Calculated properties

Au₃AgIn₅ (space group I4̄m2), (100) surface, film thickness 6.9 Å / GGA-PBEsol / specific surface energy: 0.72 J/m²
ordered Hf₀.₅Ti₀.₅V₅ (space group C2/m) / WC (remark: doubtful: it includes the strain energy of another functional's geometry) / excess enthalpy over a mechanical mixture of Cmmm TiV₅ and Cmmm HfV₅: 3.868 meV atom⁻¹